Calculated properties

## B20 CoSi (P213), (110) surface, no spin
DFT-r2SCAN results
surface energy: 2.17 J/m^2

## MgHfGa2 (311) (P4/mmm, #123)
DFT-PBEsol results
surface energy: 1.37 J/m^2

## HfTiO (111) (Cmmm, #65)
DFT-r2SCAN results
surface energy: 2.13 J/m^2

## LiAgPbSiS4 (110) (I-4, #82)
r2SCAN+rVV10 results
surface energy: 0.56 J/m^2